Compound	Case	Theory	Remark	Half of the polarisation reversal 2P_s along the c-axis [μC/cm²]
Pca2₁ Hf0.5Zr0.5O2	biaxially strained (+3%) (101) film, single Hf16Zr16O64 SQS, coherent polarization reversal by exchange of the polar and nonpolar spacer layers	DFT-LDA	not checked against measurements	47.7
wurtzite BeO with Zn on 25% of the cation sites	stress-free, one quasi-random Be36Zn12O48 cell, uniform polarization reversal through the layered hexagonal structure	r2SCAN meta-GGA	-	111.2